trigonal TiPtS2Se2 [P-3m1], 6 GPa by rev-vdW-DF2 → softest optical mode frequency at q = 0 (negative if unstable) 56.30 1/cm
Sn5Ge3 [P1] by DFT-PBEsol → softest optical mode frequency at q = 0 (negative if unstable) 24.56 1/cm
orthorhombic Cs2GeP2 [Ibam], (100)-plane biaxial strain: -1.2% by HSEsol+SOC → softest optical mode frequency at q = 0 (negative if unstable) 41.66 1/cm
orthorhombic NiCuAl [Cmcm], ε_biax = +2.4% in the (010) plane, all other strains zero by DFT-r2SCAN → softest optical mode frequency at q = 0 (negative if unstable) 74.44 1/cm
MnAg2AuS4 [I-42m], +0.5% biaxial strain in the (001) plane by DFT-PBEsol → softest optical mode frequency at q = 0 (negative if unstable) -43.78 1/cm
trigonal Sn2GeSi9 [P3m1], uniaxial strain ∥ [0001]: -1.2% by DFT-r2SCAN → softest optical mode frequency at q = 0 (negative if unstable) 41.46 1/cm
AgCuZnSiSe4 [I-4], +1% biaxial strain in the (100) plane by DFT-HSE06 → softest optical mode frequency at q = 0 (negative if unstable) 51.78 1/cm
tetragonal Ir5Ni [P4/mmm], (110)-plane biaxial strain: -1% by DFT-r2SCAN → softest optical mode frequency at q = 0 (negative if unstable) 81.33 1/cm
tetragonal Cs2MoOF5 [I4mm], (001)-plane biaxial strain: -2.4% by DFT-r2SCAN → softest optical mode frequency at q = 0 (negative if unstable) 59.65 1/cm
monoclinic Cu2GeS3, (001)-plane biaxial strain: +0.75% by PET-OMat-S (machine-learned potential) → softest optical mode frequency at q = 0 (negative if unstable) 59.71 1/cm
rhombohedral Ti4Pt [R-3m] by PET-MAD-S 1.6 (machine-learned potential) → softest optical mode frequency at q = 0 (negative if unstable) 116.2 1/cm
monoclinic SrPb5S6 [C2/m] by DFT-r2SCAN → softest optical mode frequency at q = 0 (negative if unstable) 43.90 1/cm
monoclinic In2Ga2SSe3 [Pm] by r2SCAN+D3(BJ) → softest optical mode frequency at q = 0 (negative if unstable) 48.92 1/cm
orthorhombic Fe2GaB2 [Cmmm] by MACE-MPA-0 (machine-learned potential) → softest optical mode frequency at q = 0 (negative if unstable) 132.5 1/cm
cubic Cr2Ni [Fd-3m] by DFT-PBEsol → softest optical mode frequency at q = 0 (negative if unstable) 145.2 1/cm
Nb2V3Fe [R-3m] by DFT-HSE06 → softest optical mode frequency at q = 0 (negative if unstable) 129.8 1/cm
rhombohedral NaBiS2 [R-3m] by DFT-PBEsol → softest optical mode frequency at q = 0 (negative if unstable) 92.14 1/cm, average high-frequency dielectric constant 8.637, zero-frequency electronic refractive index (directional average) 2.939
tetragonal CrMoCo8 [P4/m] by DFT-PBEsol (remark: doubtful) → softest optical mode frequency at q = 0 (negative if unstable) 159.9 1/cm
rhombohedral BeMg4SSe4 [R3m] by DFT-HSE06 → softest optical mode frequency at q = 0 (negative if unstable) 35.98 1/cm
LaNbO4 [I41/amd] by DFT-PBEsol → softest optical mode frequency at q = 0 (negative if unstable) 77.02 1/cm, direction-averaged lattice contribution to the thermal conductivity at room temperature 5.383 W m⁻¹ K⁻¹, κ_ph(300 K) perpendicular to the c axis 4.827 W m⁻¹ K⁻¹, lattice contribution to the c-axis thermal conductivity at room temperature 6.497 W m⁻¹ K⁻¹, isotopically pure lattice thermal conductivity κ_pure at room temperature, averaged over x, y and z 5.386 W m⁻¹ K⁻¹
BaMgSe2 [R3m] by DFT-PBEsol → softest optical mode frequency at q = 0 (negative if unstable) 97.67 1/cm
LaSc2In [P4/mmm], on the lattice of LaY2In by MACE-MPA-0 (machine-learned potential) → softest optical mode frequency at q = 0 (negative if unstable) 66.67 1/cm
trigonal ZrTiSe3Te [P3m1] by r2SCAN+rVV10 → softest optical mode frequency at q = 0 (negative if unstable) 24.98 1/cm
tetragonal Pt8Ni2ZnHg [I4/mmm] by MACE-MPA-0 (machine-learned potential) → softest optical mode frequency at q = 0 (negative if unstable) 48.07 1/cm